Crystal, Space group, Case, Theory, Remark, Result
NHNH(ads) → NHN(ads) + H(ads) on TiN(100) with mixed N/Ti termination, -, -, RPBE//rev-vdW-DF2, -, activation barrier from the adsorbed reactant 1.58 eV; energy of the transition state relative to the gas-phase reactant 0.26 eV
splitting of a free InOI molecule into neutral InI and O fragments, -, -, r2SCAN-D4//ωB97X-D3(BJ), not checked against measurements, bond dissociation energy at 0 K 2.53 eV
ordered Ge0.25Si0.75, P-4m2, "Si-site Ti, ordered alloy, Wyckoff position 2g with 2 Si and 2 Ge neighbors at an average distance of 2.38 Å", hybrid DFT (HSE06), -, "distance from the Ti atom to its nearest neighbour, Si (charge 0) 2.50 Å; displacement of the Ti atom from the lattice site (charge 0) 0.03 Å; distance from the Ti atom to its nearest neighbour, Ge (charge -1) 2.51 Å; displacement of the Ti atom from the lattice site (charge -1) 0.03 Å"
(H2)_i in a-InGaZnO4, -, void-adjacent site average, hybrid DFT (HSE06), a learned potential made the glass; not checked against measurements, "lowest single-hop barrier (charge 0, from H2 to one H on metal and a hydroxyl) 0.50 eV; lowest single-hop barrier (charge 0, H2 moves to another place) 0.95 eV"
Ga_Sn in free-standing monolayer 1T-SnS2, -, -, dielectric-dependent range-separated hybrid r2SCAN, one charge is never the lowest in HSE06 (negative U); such values missed their lab check, transition level above valence band (+1/0) 1.86 eV; transition level below conduction band (+1/0) 1.73 eV; transition level relative to the vacuum level (+1/0) -6.17 eV; transition level above valence band (0/-1) 1.30 eV; transition level below conduction band (0/-1) 2.28 eV; transition level relative to the vacuum level (0/-1) -6.72 eV
an intermediate of the gas-phase ligand exchange MoO2F2 + AlCl3 → MoO2ClF + AlCl2F, -, "singlet, with both the old and the new bonds", ωB97M-V//ωB97X-D3(BJ), not checked against measurements, enthalpy at 298 K relative to the separated reactants -101.7 kJ/mol
amorphous oxide of Ga and Zn in the atomic ratio 5:1, -, "12 non-hydroxyl O atoms (those within 4 Å of the defect) at interstitial H (charge -1; as a hydroxyl; nearest metals Ga at 2.3 Å, Ga at 2.4 Å, Ga at 2.4 Å, Ga at 2.9 Å and Ga at 3.0 Å)", DFT (r2SCAN), "not checked against measurements; a learned potential made the glass; metals trap two of the electrons, and in HSE06 such forms are almost never as stable as charge +1; without the cell's charged background, about 0.2 eV higher per unit of positive charge", mean initial-state O 1s binding-energy shift (relative to the same atoms without the defect) -0.33 eV
polar orthorhombic (Pca21) ZrO2 with Ga on 6.25% of the cation sites and F on 3.12% of the anion sites, -, "stress-free, one quasi-random Zr30Ga2O62F2 cell, uniform polarization reversal through the tetragonal structure", DFT (LDA), the same calculation in r2SCAN+rVV10 missed its lab check; real films switch at far lower fields, intrinsic coercive field from the path's steepest slope (forward) 9.2 MV/cm; intrinsic coercive field from the path's steepest slope (backward) 6.8 MV/cm
gas-phase dissociative ionization e⁻ + CuCp(PMe3) → Cu(PMe3) + Cp⁺ + 2 e⁻, -, -, r2SCAN-D4//ωB97X-D3(BJ), not checked against measurements, thermochemical threshold energy at 0 K 11.88 eV
O-loss channel forming Re(OH)⁻ in DEA to gaseous ReO(OH), -, -, PBE0-D3(BJ)//ωB97X-D3(BJ), not checked against measurements, thermochemical threshold energy at 0 K 5.93 eV
gaseous VOBr3, -, name: tribromooxovanadium, binary-encounter-Bethe (BEB) theory on Hartree-Fock orbitals with an ωB97M-V threshold, not checked against measurements; Hartree-Fock's electronic state may differ from DFT's, "electron-impact ionization rate coefficient (Maxwellian electrons, kT = 2 eV) 2.7e-16 m³/s; electron-impact ionization rate coefficient (Maxwellian electrons, kT = 3 eV) 2.6e-15 m³/s; electron-impact ionization rate coefficient (Maxwellian electrons, kT = 5 eV) 1.9e-14 m³/s; electron-impact ionization rate coefficient (Maxwellian electrons, kT = 10 eV) 1e-13 m³/s"
otherwise clean Si0.5Ge0.5(001)-(2×1) strained to the Si lattice constant (−2.0%), -, "reaction BCl2* → BCl* + Cl* (decomposition of an adsorbed fragment; the group's Cl moves to a surface Si atom that is two bonds from its site, and its B atom bonds to a surface Ge atom that is two bonds from its site) at the two atoms of one dimer (Si-BCl2 and Si-Cl), cell cross-section 2.36 nm² parallel to the surface", rev-vdW-DF2//r2SCAN+rVV10, "r2SCAN+rVV10 missed its lab check on barriers; a state with two lone dangling bonds may have a lower, spin-polarized form; one random arrangement of the alloy", activation barrier (from the start of the path) 0.67 eV; reverse barrier 0.51 eV
CH3_ads → CH2_ads + H_ads on silicon-terminated NbSi2(10-12), -, -, r2SCAN+rVV10//rev-vdW-DF2, "the same calculation in rev-vdW-DF2 missed its lab check; the barrier may be too low, as DFT didn't follow the whole path", activation barrier from the adsorbed reactant 0.94 eV
"amorphous multicomponent oxide with In, Ga and Zn cations in a mole ratio of 4:1:1", -, "O atom (neighbours In at 2.10 Å (which has 5 O), In at 2.12 Å (5 O), In at 2.20 Å (5 O); 5.63 Å from the defect) at an O vacancy holding one H (charge 0; as H on metal; the missing O was bonded to 2 In, 1 Ga and 1 Zn; nearest metals Zn at 2.0 Å, In at 2.3 Å, In at 2.3 Å, Ga at 2.3 Å and Ga at 3.3 Å)", HSE06 on r2SCAN geometries, not checked against measurements; a learned potential made the glass; it may ionize in a larger cell; this form is never the stable one in HSE06, isotropic ¹⁷O hyperfine coupling -67.6 MHz; principal ¹⁷O hyperfine value (smallest in size) -58.6 MHz; principal ¹⁷O hyperfine value (middle in size) -59.0 MHz; principal ¹⁷O hyperfine value (largest in size) -85.2 MHz
sigma-5 (310)[001] symmetric tilt grain boundary in fcc Ir with S impurity, -, "on an Ir site at a distance of 0.3 Å from the grain boundary plane, 1 solute atom per 0.94 nm² of boundary", DFT (r2SCAN), this method missed its lab check, segregation energy from a substitutional site in bulk Ir (negative if bound) -1.57 eV
freestanding (011)-oriented monoclinic HfO2 (P21/c) thin film with a thickness of 8 cation layers, -, "F substituted for O at 2 F per O, 3 O replaced per 37 Å² on each face", one-shot HSE06 on r2SCAN+rVV10 orbitals and geometries, not checked against measurements; the k-mesh can miss a band edge, ionisation energy (mean of both faces) 10.67 eV; electron affinity (mean of both faces) 4.58 eV; theoretical band gap (counting any surface states) 6.1 eV